DFT results

HfO$_{2}$ on (001)-oriented Ge, Ge atom (bonded to 1 H at 1.54 Å, 1 O at 1.80 Å and 2 Ge at 2.41 to 2.42 Å; 0.7 Å into the Ge from the interface) in a stack
functional: r2SCAN ΔSCF on HSE06 geometries
remark: atoms' shifts narrowly missed their lab check; one small model of the interface
Ge 2p core-level shift with respect to the mean binding energy in the germanium interior: 0.59 eV

low-cristobalite SiO$_{2}$(101) carrying 4.9 single silanol (≡Si–OH) sites per nm², etch step (*O)SiF3 + CF4(g) → *OCF3 + SiF4(g) (CF4 breaking the last Si-O back bond; once the site has reacted with 2 HF), cell area 1.63 nm²
functional: transition-state theory on RPBE//r2SCAN+rVV10
remark: r2SCAN+rVV10 missed its lab check on barriers
log10(r/s⁻¹) for barrier crossing per vacant site from the gas at 1 Torr and 25 °C: -66.9
log10(r/s⁻¹) for barrier crossing per vacant site from the gas at 1 Torr and 250 °C: -38.1
log10(r/s⁻¹) for barrier crossing per vacant site from the gas at 1 Torr and 600 °C: -22.6

pristine W(110), C atom (in CO; bonded to O, and to 3 W of the surface) of the adsorbed product of the step Mo(CO)6 → Mo(CO)5* + CO*, 0.88 nm⁻² coverage
functional: RPBE ΔSCF on r2SCAN+rVV10 geometries
remark: not checked against measurements; the product may have lower forms
chemical shift ΔE$_{b}$ of the C 1s photoelectron line after adding the work function of the surface without adsorbates, taking C attached to O and Mo in gas-phase Mo hexacarbonyl as zero: -3.73 eV

H2 adsorbed on Sc/Si-terminated ScSi(010) (axes c < a < b)
functional: detailed balance with unit sticking on RPBE//rev-vdW-DF2
remark: the same calculation in rev-vdW-DF2 missed its lab check on binding energies
log10 of the desorption rate constant in s⁻¹ at 200 °C: 13.6
log10 of the desorption rate constant in s⁻¹ at 300 °C: 13.6
log10 of the desorption rate constant in s⁻¹ at 400 °C: 13.5

a free-standing (100) film of 6 cation layers cut from polar orthorhombic (Pca21) ZrO2, polar axis c, with 1 × (3 O replaced by 2 N) on each face per 26 Å² cell
functional: r2SCAN on r2SCAN+rVV10 geometries
remark: not checked against measurements
surface energy σ (mean of both faces, relative to the crystal and free NH3 and H2O at 0 K): 5.20 J/m²
total energy referenced to the monoclinic (P21/c) bulk crystal and isolated NH$_{3}$ and H$_{2}$O at T = 0 K: 1443.0 meV per cation
parent-crystal ΔE vs. bulk monoclinic (P21/c): 50.0 meV per cation
reaction energy per 3 O replaced by 2 N in the bare film, consuming NH$_{3}$ and releasing H$_{2}$O (negative if favorable): 5.941 eV
size of the vacuum-level shift from one face to the other: 0.04 eV

amorphous InGaZnO4, O atom (neighbours Ga at 2.03 Å (which has 5 O), In at 2.04 Å (4 O), In at 2.22 Å (6 O); 2.34 Å from the defect) at an O vacancy (charge +2; the missing O was bonded to 2 In and 1 Ga; nearest metals In at 2.3 Å, In at 2.5 Å, Ga at 3.0 Å, In at 3.2 Å and Ga at 3.4 Å)
functional: r2SCAN ΔSCF
remark: not checked against measurements; a learned potential made the glass; without the cell's charged background, about 0.2 eV higher per unit of positive charge
O 1s core-level binding energy shift relative to the O average in the defect-free film: 0.28 eV

H-terminated Si(110) with one H per top-layer Si atom, etch step (*Si)SiF3 + F(g) → *Si• + SiF4(g) (F• breaking the last Si-Si back bond; once the site has reacted with 2 HF), 1.25 nm² supercell
functional: r2SCAN+rVV10
remark: this method missed its lab check on barriers; no saddle was found; semilocal DFT tends to lower or remove radicals' barriers
activation energy referenced to the starting configuration of the path: 0.00 eV
maximum energy climb along the path through desorption, from any state to a later one: 0.24 eV

HF/AcOH-induced Si–O scission in Si(OH)$_{3}$-OSiH$_{3}$ (a cluster mimicking SiO$_{2}$) in aqueous medium, 1 M pre-complexed etchant, +3 explicit H2O, associative route
functional: r2SCAN-D4/SMD//B3LYP-D4
remark: this method missed its lab check
ΔG of the reactant complex vs. separated reactants (25 °C): 7.7 kJ mol⁻¹
relative Gibbs energy of TS1 (Si-F formation, 25 °C, separated reactants taken as zero): 36.7 kJ mol⁻¹
G(first intermediate, adduct) − G(separated reactants) at 25 °C: 28.4 kJ mol⁻¹
ΔG(TS3, 2 H transfers) vs. separated reactants at 25 °C: 33.7 kJ mol⁻¹
relative Gibbs energy of intermediate 3 (adduct, 25 °C, separated reactants = 0): 35.6 kJ mol⁻¹
ΔG of the product complex vs. separated reactants (25 °C): 1.9 kJ mol⁻¹

anatase TiO$_{2}$:Dy (2 Dy replacing Ti, 1 O vacancy, 16-formula-unit cell), relaxed to zero stress, lowest-energy configuration sampled, SG P1
functional: HSE06 on r2SCAN+rVV10 geometries
remark: not checked against measurements; the anatase cell is probably only metastable; 4f levels left out
theoretical band gap: 3.79 eV

EtCp adsorbed on Ni/Si-terminated NiSi(010) (axes b < a < c)
functional: rev-vdW-DF2
net atoms-in-molecules (AIM) charge of the adsorbate: -1.74 e
work function change upon adsorption at one adsorbate per 1.16 nm²: -0.72 eV
upper end of the adsorbate's harmonic vibrational spectrum: 3083 cm^-1

gaseous GaMe2(OSiMe3), name: dimethyl(trimethylsiloxo)gallium
functional: ωB97M-V without VV10//ωB97X-D3(BJ)
electric dipole moment: 1.56 D

loss of one Cl atom from adsorbed SiClN(CH$_{3}$)$_{2}$ to the Co/Si-terminated CoSi(100) surface, leaving SiN(CH$_{3}$)$_{2}$* and Cl*
functional: rev-vdW-DF2
remark: not checked against measurements
ΔE$_{rxn}$ (species adsorbed separately): 0.38 eV

α-GaN, complex of substitutional aluminum on the gallium site and a gallium vacancy defect (Al$_{\mathrm{Ga}}$–Vac$_{\mathrm{Ga}}$), charge -2, spin 1/2, about C1 symmetry, nucleus: Al with 4 N at 1.80 to 1.92 Å, part of the defect, 3.88 Å from the atom with the most spin
functional: r2SCAN on HSE06 geometries
remark: the isotropic part lacks core polarization
isotropic hyperfine parameter a for ²⁷Al: -1.66 MHz
axial hyperfine coupling constant b of ²⁷Al with A∥ = a + 2b: 0.28 MHz

Ta5Ge3B (space group P63/mcm), r2SCAN structure
functional: HSE06 + Boltzmann transport with a constant mean free path
remark: the same calculation in r2SCAN missed its lab check; a component's sign depends on the scattering that is assumed
ordinary Hall coefficient for B ∥ a and ω$_{cτ}$ ≪ 1 at 295 K (R$_{H}$ < 0 for electrons): -1.57 ×10⁻¹⁰ m³/C
normal Hall coefficient at 295 K in a weak magnetic field parallel to c (negative for n-type conduction): 1.97 ×10⁻¹⁰ m³/C
ordinary R$_{H}$ at 295 K (low-field limit, directional average, negative if electron-like): -0.392 ×10⁻¹⁰ m³/C

gas-phase ion-pair formation e⁻ + SnH2Et → SnH2⁻ + C2H5⁺ + e⁻
functional: r2SCAN-D4//ωB97X-D3(BJ)
remark: not checked against measurements
E$_{th}$ (thermochemical, 0 K): 8.44 eV

InAl7N8 (space group Cm), Cr on Al's site, an ordered alloy, on the 4b site with 4 N neighbours at a mean 1.89 Å, with chemical potentials relative to the elements of -1.55 eV for Cr and -3.06 eV for Al
functional: r2SCAN with HSE06 band edges
remark: an unsure finite-size correction; not checked against measurements
charge-state +3 formation energy (E$_{F}$ at the VB maximum): -1.92 eV